Computed values

[r2SCAN+rVV10] rubidium selenide Rb2Se3 (Cmc2_1, No. 36): energy above hull = 0.0 meV/atom, cohesive energy = 2.92 eV/atom, density = 4.10 g/cm³
[r2SCAN+rVV10 shifted to the HSE06 gap] strontium calcium sulfide SrCaS2 (P4/mmm, No. 123): onset of direct absorption at 1 per μm = 3.91 eV, calculated onset above band gap = 0.50 eV, onset of direct absorption at 10 per μm = 4.18 eV, direct absorption at 589 nm = 0.00 per μm, efficiency of an ideal solar cell 0.5 μm thick by direct absorption = 0.2 %
[DFT (r2SCAN)] potassium scandium indium oxide K3Sc2InO6 (C2/m, No. 12): calculated band gap = 4.24 eV
[DFT (r2SCAN)] Ru2SnP (Pmmn): states at the Fermi level per eV per atom of its element (Ru 4d) = 0.77, states at the Fermi level per eV per atom of its element (Sn 5s) = 0.041, states at the Fermi level per eV per atom of its element (Sn 5p) = 0.23, states at the Fermi level per eV per atom of its element (P 3p) = 0.078
[DFT (r2SCAN)] lanthanum palladium phosphide La6Pd6P17 (I-43m, No. 217): states at the Fermi level per eV per atom of its element (La 5d) = 0.48, states at the Fermi level per eV per atom of its element (La 4f) = 0.030, states at the Fermi level per eV per atom of its element (Pd 4d) = 0.16, states at the Fermi level per eV per atom of its element (P 3p) = 0.093
[r2SCAN+rVV10] LiBaSbSe3 (Pbam, No. 55): electron effective mass = 0.50 m_e
[DFT (r2SCAN)] Sc-Cr-Co compound Sc2Cr2Co15 (R-3m, No. 166): states at the Fermi level per eV per atom of its element (Sc 3d) = 0.53, states at the Fermi level per eV per atom of its element (Cr 3d) = 0.81, states at the Fermi level per eV per atom of its element (Co 3d) = 0.79
[r2SCAN+U] Yb6NpO12 (R-3): energy above hull = 0.0 meV/atom, density = 9.60 g/cm³
[DFT (r2SCAN)] Ag6W3O8(TeO3)4 (C2/c, No. 15): mean Bader charge (Ag) = 0.73 e, mean Bader charge (W) = 3.03 e, mean Bader charge (Te) = 2.40 e, mean Bader charge (O) = -1.15 e
[DFT (r2SCAN)] YBi2SbO8 (Cmmm, No. 65): absorption of a small sphere in water (400 to 700 nm) = 5.9 μm²/μm³, absorption of a small sphere in water (700 to 1350 nm) = 12 μm²/μm³
[r2SCAN+rVV10] KTlAsSe3 (Pmmn, No. 59): plasma frequency = 2.56 eV, rms Fermi velocity = 10.6 ×10⁵ m/s, resistivity times mean free path = 79.4 ×10⁻¹⁶ Ω m², lowest plasma frequency = 0.21 eV, highest plasma frequency = 4.42 eV, resistivity times mean free path along best axis = 26.6 ×10⁻¹⁶ Ω m²
[DFT (r2SCAN)] iron zinc germanide Fe6ZnGe6 (P6/mmm, No. 191): formation energy = 0.05 eV/atom